Calculated properties

At the PBE level, SnSi2 (I4/mmm) shows a N(E) within ~0.2 eV of E_F of 0.473 states/eV per atom and an average electron speed at the Fermi level of 11.71 10⁵ m/s. At the PBEsol level, an isolated sheet of TaSe2 (biaxially strained in plane by -2%) shows a N(E) within ~0.2 eV of E_F of 0.821 states/eV per atom, a total energy per atom referenced to zero strain of 13.07 meV per atom and an avg. in-plane σ_2D (tension > 0) of -3.020 N/m. At the LDA level, CuPdCo (P3m1) shows a N(E) within ~0.2 eV of E_F of 1.086 states/eV per atom, an average electron speed at the Fermi level of 3.045 10⁵ m/s, a degree of spin polarisation around E_F of -65.83 % and a largest single-site spin moment (m_max) of 1.753 μB. According to RPBE, MgCu3O4 (P3m1) has a N(E) within ~0.2 eV of E_F of 0.919 states/eV per atom, a degree of spin polarisation around E_F of -9.51 % and a largest single-site spin moment (m_max) of 0.174 μB. According to r²SCAN, MoHfN2 (P-6m2) (biaxially strained by -4.5% in the (0001) plane) has a N(E) within ~0.2 eV of E_F of 0.309 states/eV per atom, an average electron speed at the Fermi level of 5.135 10⁵ m/s, a total energy per atom referenced to zero strain of 113.4 meV per atom and an average in-plane stress (σ_xx + σ_yy)/2 (tensile > 0) of -34.84 GPa. According to PBEsol, BiTl (R-3m) has a N(E) within ~0.2 eV of E_F of 0.597 states/eV per atom. According to LDA, Ni3FeB2 (Fmm2) (uniaxial strain ε = +3% along [010]) (remark: not the ground state) has a N(E) within ~0.2 eV of E_F of 0.830 states/eV per atom, a degree of spin polarisation around E_F of -25.61 % and a largest single-site spin moment (m_max) of 1.589 μB. At the r2SCAN+D3(BJ) level, NbSSe (R3m) (remark: doubtful) shows a N(E) within ~0.2 eV of E_F of 0.910 states/eV per atom. According to r²SCAN, VHfN2 (R-3m) (lattice fixed to that of TiVN2) has a N(E) within ~0.2 eV of E_F of 0.393 states/eV per atom and an average electron speed at the Fermi level of 5.362 10⁵ m/s. According to optB88-vdW, WN (P63/mmc) has a N(E) within ~0.2 eV of E_F of 0.331 states/eV per atom. At the PBEsol level, Al2CuNi (P4/mmm) shows a N(E) within ~0.2 eV of E_F of 0.221 states/eV per atom, an average electron speed at the Fermi level of 9.342 10⁵ m/s, a Hill-averaged shear modulus G_H of 69.40 GPa, a Hill-averaged Young's modulus of 180.7 GPa, a C11 of 200.2 GPa and a C12 of 128.1 GPa. At the PBE level, face-centered cubic Mo shows a N(E) within ~0.2 eV of E_F of 1.276 states/eV per atom and an average electron speed at the Fermi level of 5.357 10⁵ m/s.